| Formula | Space group | Method | Maximum local moment m_max [μ_B] | Spontaneous magnetization [T] | Energy gain of the FM state over the most stable alternative spin configuration [meV per magnetic atom] |
|---|---|---|---|---|---|
| Ba2FeSbO6 | Fm-3m | r²SCAN | 3.91 | 0.00 | -65 |